| Formula | Symmetry | System | Functional | Electrical resistivity of a square nanowire 8 nm wide at room temperature (r2SCAN, with any SOC correction) [μΩ·cm] |
|---|---|---|---|---|
| YScAl₆ | P4/mmm, #123 | spin-orbit: if heavy | r2SCAN meta-GGA | 28.2 |